First-principles data

Crystal	Symmetry	Case	Method	Result	measured
Mg1 Zr8	Cmcm	(331) slab	r2SCAN	surface energy 1.66 J/m²	-
6H-SiC	P63mc	temperature: 300, grain: 1	r2SCAN	lattice thermal conductivity along c at 300 K by the Boltzmann equation in r2SCAN 267.32 W/(m K)	thermal conductivity 273 W/(m K) (6H, single crystal, along c, 300 K, semi-insulating)
ordered MgSnAs1.5P0.5	C2	-	HSE06	volume 26.9 Å³ per atom	-
Bi1 Cl1 O2 Zn1	P21/m	-	DD-RSH-CAM with spin-orbit coupling	computed excess of the least direct gap over the band gap by DD-RSH-CAM 0.40 eV	-
ordered CdSnAs0.5P1.5	C2	-	ensemble Monte Carlo (on r2SCAN's valleys corrected by HSE06)	fall of the electrons' velocity between the field of its maximum and twice that field 30 %; maximum drift velocity of electrons 2.60 10⁷ cm/s; field at which electrons reach 90% of their maximum velocity 4.5 kV/cm; electron mobility along the field by Monte Carlo 8600 cm²/(V s); field at the electrons' peak velocity 6.4 kV/cm; mean energy of electrons at 100 kV/cm 0.891 eV	-
ZrGeO3	R-3	-	phonons at Γ and the response to a field (r2SCAN+rVV10)	static permittivity, as AMSET was given it 20.1; polar phonon's effective energy 75 meV	-
Er2 Ga1 S1	Cmcm	-	r2SCAN+rVV10	formation energy -1.55 eV per atom	-
CdZn3O4	P3m1	-	HSE06	complexity factor of the holes in HSE06 1.9; hole mass in HSE06, in the lightest direction 1.84 mₑ; hole mass in HSE06, in the heaviest direction 19.91 mₑ; least vertical distance from the holes' band to the next, near its edge, in HSE06 0.00 eV; assured complexity factor of the holes in HSE06 1.9; assured density-of-states mass of the holes in HSE06 4.07 mₑ	-